First-principles data

[r2SCAN] FeNi2Si2 (P-3m1, #164): cell volume per atom = 12.1 Å³ per atom
[r²SCAN+rVV10] CdNi(CN)2 (P31m, #157): formation energy per atom = 0.34 eV/atom
[PBE] Cs2MnVBr6 (Fm-3m, #225): formation energy per atom = -1.19 eV/atom
[r2SCAN] Ba(NH2)2 (C2/m, #12): decomposition energy (negative if stable) = -83 meV/atom
[PBE] Cs4TlIn2 (I4/m), no spin: cell volume per atom = 61.1 Å³ per atom
[HSE06 with spin-orbit coupling] TlCu2GaSe4 (I-4, #82): calculated band-gap energy = 0.34 eV
[r²SCAN+rVV10] ordered AsSe3S3 (R32, #155): O2 mass uptake (step 1) = 5.9 %
[PBE] BaMnCrF7 (Imma): ρ_calc = 3.60 g/cc, crystal binding energy relative to isolated atoms = 4.71 eV/atom, DOS at the Fermi level = 0.10 per eV per atom
[PBE] KZnP (P63/mmc): ρ_calc = 3.01 g/cc, decomposition energy (negative if stable) = -96 meV/atom, crystal binding energy relative to isolated atoms = 2.30 eV/atom
[r2SCAN] Li2CaF4 (Cmcm, #63): modulus of rigidity = 32 GPa, elastic modulus (E) = 84 GPa
[HSE06] CsClO4 (R3m, #160): magnetic moment per atom = 0.00 μB per atom
[r2SCAN] NdAg5As2 (P4/nmm, #129): formation energy per atom = -0.44 eV/atom
[r2SCAN] Cs2NdBiO5 (Imma, #74) (remark: 4f moments left out; the magnetic order is undecided): magnetic moment per atom = 0.09 μB per atom
[r2SCAN] LiAuIn2 (Cmcm, #63): cell volume per atom = 21.6 Å³ per atom
[r2SCAN] Fe5Sn3 (Cmcm, #63): maximum magnetic moment on an individual atom = 2.78 Bohr magnetons, saturation magnetic polarisation Js = 1.15 T, abs(P(EF)) = 26 %, energy change from FM to the most stable non-FM ordering = 61 meV per magnetic atom; vs measured: Fe5Sn3 (B8_2, P63/mmc): ordered moment 2.1 μB (for Fe, 77 K)
[HSE06+D3] Gd2CBr2 (P-3m1): maximum magnetic moment on an individual atom = 6.96 Bohr magnetons, saturation magnetic polarisation Js = 1.39 T, energy change from FM to the most stable non-FM ordering = 0.0 meV per magnetic atom
[r2SCAN] LaNi3Al6 (P6/mmm, #191), spin-paired calculation: ρ_calc = 5.10 g/cc, crystal binding energy relative to isolated atoms = 4.35 eV/atom, DOS at the Fermi level = 0.515 per eV per atom
[r2SCAN] Cd2Mn3CrO8 (R-3): calculated band-gap energy = 1.04 eV
[r²SCAN+rVV10] Pb2CdWO6 (Pmn21): calculated band-gap energy = 3.05 eV
[r²SCAN+U with independent particles and HSE06's gap, at long wavelengths] brannerite-type MnV2O6 (C2/m, #12), gap: HSE06, wavelength: 589, thickness: 500: long-wavelength refractive index (IPA) = 2.46, zero-frequency birefringence at the independent-particle level = 0.288
[r²SCAN+rVV10] KMn4AsSe3 (C2/m, #12): ρ_calc = 4.48 g/cc, decomposition energy (negative if stable) = 35 meV/atom, crystal binding energy relative to isolated atoms = 3.76 eV/atom
[r²SCAN+rVV10] Rb2SiI6 (Fm-3m, #225): magnetic moment per atom = 0.00 μB per atom
[r2SCAN] Pd2PtCu (P4/mmm, #123): cell volume per atom = 14.2 Å³ per atom
[r2SCAN] Ba2YbWO6 (Fm-3m, #225): modulus of rigidity = 80 GPa, elastic modulus (E) = 202 GPa
[r2SCAN] LiLa2Cd (Fm-3m, #225): cell volume per atom = 30.1 Å³ per atom
[r2SCAN] perovskite CaSnO3: formation energy per atom = -2.42 eV/atom
[r²SCAN+U] EuCuP (P63/mmc, #194): total-energy difference between valence configurations (trivalent minus divalent) = 0.65 eV per ion, volume contraction on going from the divalent to the trivalent state = 9.2 %
[PBE] EuZn (Pm-3m, #221): maximum magnetic moment on an individual atom = 6.82 Bohr magnetons, saturation magnetic polarisation Js = 0.00 T, abs(P(EF)) = 0.0 %, energy change from FM to the most stable non-FM ordering = -37 meV per magnetic atom
[r2SCAN] ScF3 (I-4): calculated band-gap energy = 5.97 eV
[r2SCAN] NH4PCl4 (C2/m, #12): cell volume per atom = 19.9 Å³ per atom
[r²SCAN+U] MnZr2Cl6 (P-3m1, #164): cell volume per atom = 22.9 Å³ per atom
[r2SCAN] Th3Bi4 (I-43d, #220): formation energy per atom = -0.80 eV/atom